| Crystal | Case | Method | Remark | Apparent activation energy relative to the separated reactants [eV] | ETS − EIS, with the adsorbed state as initial state (IS) [eV] | Increase in TS energy caused by the inhibitor, relative to the uninhibited surface, each at its best site [eV] |
|---|---|---|---|---|---|---|
| methylated amorphous SiO2 with 2.8 Si-CH3/nm² and 1.4 OH/nm² (model of SiOCH) | reaction O-H* + Ta(NMe2)5 → O-Ta(NMe2)4* + HNMe2 (Ta(NMe2)5 = pentakis(dimethylamido)tantalum) at a full inhibitor layer of bis(dimethylamino)dimethylsilane (bound by SiMe2(NMe2)2 + H* → SiC4H12N* + C2H7N; 0.7 per nm²), 1.45 nm² cell | rev-vdW-DF2//r2SCAN+rVV10 | not checked against measurements; from a constrained structure, not a true saddle; one patch of a glass that a learned potential made; the slab may have a lower form | 0.48 | 1.15 | 1.29 |
| clean Ru(0001) | reaction HfCp(OMe)3 → Hf(C5H5)(OMe)2* + OMe* (HfCp(OMe)3 = (cyclopentadienyl)trimethoxohafnium) at a full inhibitor layer of acetic acid (bound by AcOH → C2H3O2* + ½ H2; 7.6 per nm²), less one molecule per cell,, 1.57 nm² cell | r2SCAN+rVV10 | not checked against measurements; an unconfirmed saddle; the inhibitors move aside, over an unknown barrier | 0.92 | 1.80 | 3.37 |